First-principles data

Compound, Space group, Case, Method, Remark, Result, expt.
orthorhombic BeV₃N, Cmcm, -, r²SCAN, -, V/N 10.4 A^3/atom, -
orthorhombic Pd₂Li₃H₅, Immm, -, r²SCAN, -, net spin moment 0.00 μ_B/atom, -
monoclinic GaLaPbS₄, P2₁, -, r²SCAN, -, density ρ 4.89 g cm⁻³; formation energy ΔEcp relative to the most competing phases 31 meV per atom; cohesive energy of the solid 4.43 eV/atom, -
hexagonal NaN₃, P6/mmm, -, r²SCAN, -, density ρ 1.45 g cm⁻³; formation energy ΔEcp relative to the most competing phases 33 meV per atom; cohesive energy of the solid 3.96 eV/atom; DOS(EF) 0.62 per eV per atom, "NaN3 (hexagonal, R-3m): density 1.846 g/cm³ (293 K)"
cubic CdTlF₃, Pm-3m, -, HSE, -, V/N 17.6 A^3/atom, -
rhombohedral GaInS₃, R3m, -, r²SCAN+rVV10, -, average in-plane me* 0.20 m_0, -
orthorhombic SnBrF, Aem2, -, r²SCAN, -, calculated band gap 2.98 eV, -
tetragonal ThHoSbO₂, P4/mmm, -, r²SCAN, 4f levels left out, calculated smallest direct gap 0.45 eV, -
rhombohedral Bi₂YLuO₆, R3, -, r²SCAN+D4, -, E_f -2.58 eV/atom, -
rhombohedral Zr₂N₂ICl, R-3m, -, r²SCAN+rVV10, -, conduction-band density of states effective mass 2.88 m_0; m*e along the lightest axis 0.56 m_0; interband spacing to the next-higher band at the electron band edge 0.00 eV; valence-band DOS effective mass 1.66 m_0; smallest principal effective mass of holes 0.49 m_0; vertical energy spacing from the valence band edge to the next band below 0.00 eV, -
tetragonal Na₅C₂N₇, I4/mmm, -, r²SCAN, -, density ρ 2.15 g cm⁻³; formation energy ΔEcp relative to the most competing phases -3 meV per atom; cohesive energy of the solid 4.32 eV/atom, -
hexagonal SnPd₂Mg, P6₃/mmc, -, r²SCAN, -, "flat-surface absorptance averaged over the solar spectrum 31 %; localised surface plasmon Q factor (−ε1/ε2) for 633 nm light 0.30; reflectance R at λ = 633 nm 54 %; visible light transmission (VLT) at 10 nm film thickness 36 %; ΔR between polarizations at 633 nm 13 points; Ep,mid/Ep,max of the three principal plasma energies 1", -
monoclinic KB₂F₇, C2, -, HSE, -, calculated smallest direct gap 10.94 eV, -
cubic LaKSe₂, Fd-3m, temperature: 300, "Boltzmann equation in PET-MAD, on a structure that the potential relaxed and DFT didn't", -, "fractional contribution of the wave-like channel to κph at T = 300 K from the BTE using a machine-learning potential (MLP) 11 %; MLIP-BTE ratio of four-phonon to total scattering for heat-conducting modes at T = 300 K 8 %; phonon mean free path at which the normalized cumulative κL reaches 0.5 (BTE with an MLFF, T = 300 K) 21.6 nm", -
LiBiCl4, P-1, -, r²SCAN+rVV10, -, wavenumber of the most intense Raman band in the region above 50 cm⁻¹ 256 cm^-1; Raman scattering efficiency of the strongest peak above 50 cm⁻¹ 364.0 10⁻⁹ per cm and steradian; differential Raman cross-section per unit volume summed over all non-LO lines above 50 cm⁻¹ 1696.6 10⁻⁹ per cm and steradian; area fraction of the most intense Raman band among all bands above 50 cm⁻¹ (excluding longitudinal modes) 21 %; ω_max(Γ) without LO-TO splitting 286 cm^-1, -
AuBiSbAs5P8, Pnma, -, LDA, -, density ρ 5.17 g cm⁻³, -
cubic GaRhVLi, F-43m, -, "HSE06, on the structure from r²SCAN+rVV10", -, HSE06 electronic dielectric constant 27.63, -
trigonal Pb₂K₂Si₂O₇, P-3m1, -, r²SCAN, -, density ρ 5.19 g cm⁻³; formation energy ΔEcp relative to the most competing phases -52 meV per atom; cohesive energy of the solid 5.14 eV/atom, -
orthorhombic RbB₅C, Pmc2₁, -, G0W0 from r²SCAN, -, "lowest direct r2SCAN+G0W0 bandgap 2.31 eV; Eg,dir − Eg (G0W0 on r2SCAN) 0.00 eV", -
cubic Sn₄P₃S(100) slab, Pm-3m, -, r²SCAN, -, specific surface energy 0.39 J/m2, -
orthorhombic LaSBr, Pnma, -, r²SCAN, -, density ρ 5.21 g cm⁻³; formation energy ΔEcp relative to the most competing phases 20 meV per atom; cohesive energy of the solid 5.17 eV/atom, "LaSBr (CeSI type, orthorhombic, Pbca): density 4.72 g/cm³ (X-ray density)"
hexagonal SnNaN, P6₃mc, -, r²SCAN, without LO-TO splitting, highest Γ-point phonon frequency 539 cm^-1, -
monoclinic NbLaRa₂O₆, C2/m, -, r²SCAN, -, V/N 16.8 A^3/atom, -
RbGaSiF6, F-43m, -, r²SCAN+rVV10, -, net spin moment 0.00 μ_B/atom, -